Crystal & Symmetry & Functional & Density [g/cm³] & Energy above competing phases [meV/atom] & Cohesive energy [eV/atom] & States at Fermi level [per eV per atom] \\
\hline
Rb$_{2}$Na$_{3}$Mg$_{2}$Sb$_{6}$ & P4mm & DFT-r2SCAN & 4.24 & 81 & 2.28 & 0.37 \\